Simulation summary

monoclinic Ga2O3, Fe_Ga-H_i pair, gallium site having 6 oxygen neighbours, mean distance 2.00 Å, excess of spin-up over spin-down worth 5 μB at charge +1 and 4 μB at charge 0, charge +1 relaxed to a metastable form by HSE (remark: the host also self-traps holes; such values missed their lab check) => PL band width W(0 K) for hole capture by the 0 state 0.53 eV
wurtzite GaN (P63mc), Fe on Ga's site next to a vacancy of N, net spin 5 μB at charge +3 and 4 μB at charge +2, in a metastable form at charge +2 by DD-r2SCAN (remark: such values missed their lab check) => emission linewidth at 0 K for electron capture by the +3 charge state 0.39 eV
β-Si3N4, B_Si-C_N pair, N site with 3 Si ligands, mean bond length 1.73 Å, net spin moment 1 μB when the charge is +1 and 0 μB when it is 0 by HISS (remark: such values missed their lab check) => emission linewidth at 0 K for electron capture by the +1 charge state 0.49 eV
HfO2 (Pca21), N on O's site, on the O site with 3 Hf neighbours at a mean 2.10 Å, net spin 1 μB at charge +2 and 0 μB at charge +1, in a metastable form at charge +1 by HSE (remark: such values missed their lab check) => emission linewidth at 0 K for electron capture by the +2 charge state 0.55 eV, PL band width W(0 K) for hole capture by the +1 state 0.54 eV
HfZrO4 (No. 7), Zn_Hf, total magnetization (μB): 1 for q = -1, 0 for q = -2 by HSE (remark: one charge is never the lowest (negative U); such values missed their lab check) => emission linewidth at 0 K for electron capture by the -1 charge state 0.56 eV
α-Al2O3, Nb_Al, total magnetization (μB): 0 for q = +2, 1 for q = +1 by r²SCAN (remark: such values missed their lab check) => emission linewidth at 0 K for electron capture by the +2 charge state 0.73 eV, PL band width W(0 K) for hole capture by the +1 state 0.71 eV
4H-SiC, Ga_Si-V_Si pair, first defect on the hexagonal (h) and second on the cubic (k) Si site, net magnetic moment 3 μB when the charge is -2 and 2 μB when it is -3 by HISS (remark: the spin is unsure; the pair isn't bound at some charges; such values missed their lab check) => PL band width W(0 K) for hole capture by the -3 state 0.41 eV
low quartz (SiO2), C_O-V_O pair, total magnetization (μB): 1 for q = -1, 0 for q = -2 by HISS (remark: such values missed their lab check) => PL band width W(0 K) for hole capture by the -2 state 0.75 eV
ZB GaAs, Nb_Ga, total magnetization (μB): 1 for q = +1, 2 for q = 0 by DD-r2SCAN (remark: such values missed their lab check) => emission linewidth at 0 K for electron capture by the +1 charge state 0.11 eV, PL band width W(0 K) for hole capture by the 0 state 0.11 eV
monoclinic ZrO2 (No. 14), vanadium at the zirconium position, total magnetization (μB): 0 for q = +1, 1 for q = 0 by HSE (remark: the host also self-traps holes; such values missed their lab check) => PL band width W(0 K) for hole capture by the 0 state 0.48 eV
C (Fd-3m), Si on C's site next to a vacancy of C, net spin 1 μB at charge +1 and 2 μB at charge 0 by HSE (remark: such values missed their lab check) => emission linewidth at 0 K for electron capture by the +1 charge state 0.15 eV
cubic Y2O3 (Ia-3), F on O's site, net spin 1 μB at charge 0 and 0 μB at charge -1, in a metastable form at charge 0 by HSE (remark: it has rearranged away from the named sites; the host also self-traps holes; such values missed their lab check) => PL band width W(0 K) for hole capture by the -1 state 0.47 eV
diamond cubic Si (No. 227), Sb_Si-C_i pair, total magnetization (μB): 1 for q = 0, 0 for q = -1 by DD-r2SCAN (remark: such values missed their lab check) => PL band width W(0 K) for hole capture by the -1 state 0.11 eV
orthorhombic Si2N2O (No. 36), P_Si, net spin moment: 1 μB for charge -2, 0 μB for charge -3, metastable defect configuration for charge -2 by HSE (remark: it has rearranged away from the named sites; one charge is never the lowest (negative U); such values missed their lab check) => PL band width W(0 K) for hole capture by the -3 state 0.58 eV
2H-AlN, C_N-V_Al pair, total magnetization (μB): 1 for q = -1, 0 for q = -2 by r²SCAN (remark: one charge is never the lowest (negative U); such values missed their lab check) => emission linewidth at 0 K for electron capture by the -1 charge state 0.49 eV, PL band width W(0 K) for hole capture by the -2 state 0.42 eV
zinc blende GaP (No. 216), P_i, net spin moment: 0 μB for charge +1, 1 μB for charge 0, metastable defect configuration for charge +1 by HSE (remark: such values missed their lab check) => emission linewidth at 0 K for electron capture by the +1 charge state 0.12 eV, PL band width W(0 K) for hole capture by the 0 state 0.13 eV
anatase (TiO2), vanadium at the titanium position, total magnetization (μB): 0 for q = +1, 1 for q = 0 by HSE (remark: the host also self-traps holes; such values missed their lab check) => PL band width W(0 K) for hole capture by the 0 state 0.48 eV
hexagonal La2O3 (No. 164), C_O, net spin moment: 1 μB for charge +1, 2 μB for charge 0, metastable defect configuration for charge +1 by HSE (remark: one charge is never the lowest (negative U); a lower electronic state was found; such values missed their lab check) => emission linewidth at 0 K for electron capture by the +1 charge state 0.41 eV
alpha-CaF2, F_i, total magnetization (μB): 1 for q = 0, 0 for q = -1 by HISS (remark: such values missed their lab check) => emission linewidth at 0 K for electron capture by the 0 charge state 0.93 eV
rhombohedral LaAlO3, V_O, total magnetization (μB): 0 for q = +2, 1 for q = +1 by r²SCAN (remark: such values missed their lab check) => PL band width W(0 K) for hole capture by the +1 state 0.52 eV